Simulation summary

Sc4InBiO [P21/m], neutral oxygen vacancy (V_O), calculated in a cell of 28 atoms | r²SCAN | density of states within about 0.4 eV of the Fermi level 0.852 states/eV per atom
MoBr4 [C2/m] | rVV10 | bulk modulus 23 GPa
ScTa6Nb2 [Immm] | r2SCAN+D3(BJ)+SOC (remark: doubtful: it includes the strain energy of another functional's geometry) | energy of mixing from ScNb8 and ScTa8 in the I4/mmm structure 4.966 meV/atom
MoRh7 [Fm-3m], neutral Mo-on-Rh antisite (next to 2 Mo and 10 Rh), 32-atom cell | r²SCAN | density of states within about 0.4 eV of the Fermi level 1.046 states/eV per atom